First-principles data

KSbBr4 in P2/c, #13 by r2SCAN+rVV10 with independent particles and HSE06's gap, at long wavelengths -> independent-particle birefringence Δn in the long-wavelength limit 0.099, long-wavelength refractive index (IPA) 2.10
Li3Cu3Nb2S8 in I213, #199 by r2SCAN with independent particles and HSE06's gap, at long wavelengths -> independent-particle birefringence Δn in the long-wavelength limit 0.000
KCa4Ta3S12 in I-42d, #122 by r2SCAN with independent particles and HSE06's gap, at long wavelengths -> independent-particle birefringence Δn in the long-wavelength limit 0.048, long-wavelength refractive index (IPA) 2.21
PtSc6Cl10 in P-1, #2 by r2SCAN+rVV10 with independent particles and HSE06's gap, at long wavelengths -> independent-particle birefringence Δn in the long-wavelength limit 0.145, long-wavelength refractive index (IPA) 2.67
CsSnCl3 (cesium trichlorostannate) in Cmcm, #63 by r2SCAN+rVV10 with independent particles and HSE06's gap, at long wavelengths -> independent-particle birefringence Δn in the long-wavelength limit 0.191, long-wavelength refractive index (IPA) 2.00
K2AuSb in Cmcm, #63 by r2SCAN+rVV10 with independent particles and HSE06's gap, at long wavelengths -> independent-particle birefringence Δn in the long-wavelength limit 0.649, long-wavelength refractive index (IPA) 2.76
cubic caesium germanium chloride by r2SCAN+rVV10 with independent particles and HSE06's gap, at long wavelengths -> independent-particle birefringence Δn in the long-wavelength limit 0.000, long-wavelength refractive index (IPA) 2.36
CsSnBr3 in Cmcm by r2SCAN+rVV10 with independent particles and HSE06's gap, at long wavelengths -> independent-particle birefringence Δn in the long-wavelength limit 0.257, long-wavelength refractive index (IPA) 2.16
LiCaTeI in P4/mmm, #123 by r2SCAN+rVV10 with independent particles and HSE06's gap, at long wavelengths -> independent-particle birefringence Δn in the long-wavelength limit 0.058, long-wavelength refractive index (IPA) 2.21
Ba2AgPI2 in P63/mmc, #194 by r2SCAN+rVV10 with independent particles and HSE06's gap, at long wavelengths -> independent-particle birefringence Δn in the long-wavelength limit 0.257, long-wavelength refractive index (IPA) 2.43
Ba3Ge2O4Te3 in R3m by r2SCAN with independent particles and G0W0's gap, at long wavelengths -> independent-particle birefringence Δn in the long-wavelength limit 0.110, long-wavelength refractive index (IPA) 2.13
Ca2CuZn2P3 in P63/mmc, #194 by r2SCAN+rVV10 with independent particles and HSE06's gap, at long wavelengths -> independent-particle birefringence Δn in the long-wavelength limit 0.090, long-wavelength refractive index (IPA) 3.10